{"formula": "ZnIn2Se4", "sg": "I-4", "xc": "derived from AMSET without the carriers' screening of phonons (r2SCAN's bands fitted to HSE06's, with spin-orbit coupling), and from the phonons' Boltzmann equation (r2SCAN+rVV10)", "peak figure of merit with electrons at 600 K for the lattice scaled from 300 K": 0.102}
{"formula": "Pr2PbS4", "sg": "I-42d", "xc": "r2SCAN+rVV10", "shear modulus [GPa]": 37, "Young's modulus [GPa]": 95}
{"formula": "MgAl2SnAs4", "sg": "I-42m", "xc": "HSEsol", "volume [Å³/atom]": 24.6}
{"formula": "W2BaO6", "sg": "C2/m", "xc": "HSE06", "electronic permittivity": 4.30, "lowest optical vibration at Γ [cm⁻¹]": 82, "highest vibration at Γ, with the longitudinal shift [cm⁻¹]": 819}
{"formula": "Al3AgAs2Te2", "sg": "Fmm2", "xc": "DD-r2SCANH with spin-orbit coupling", "excess of the least direct gap over the band gap by DD-r2SCANH [eV]": 0.00}
{"formula": "MnFe2B4", "sg": "Immm", "case": "(112) surface", "xc": "r2SCAN", "surface energy [J/m2]": 1.98}
{"formula": "IrMo5V6", "sg": "Immm", "case": "(112) slab", "xc": "r2SCAN", "surface energy [J/m2]": 3.26}
{"formula": "Mo4SrBa3O16", "sg": "P1", "xc": "AMSET without the carriers' screening of phonons (r2SCAN's bands fitted to HSE06's, with spin-orbit coupling)", "share of polar phonons in the pure crystal's scattering of electrons at 900 K [%]": 98, "ratio of the best axis's peak power factor with electrons at 900 K by AMSET to the worst axis's at that doping": 2.8, "peak power factor with electrons at 900 K by AMSET along the best axis [μW/(cm K²)]": 0.5, "conductivity with 10¹⁹ electrons per cm³ at 900 K by AMSET [S/cm]": 0.00, "mobility with 10¹⁹ electrons per cm³ at 900 K by AMSET [cm²/(V s)]": 0.0}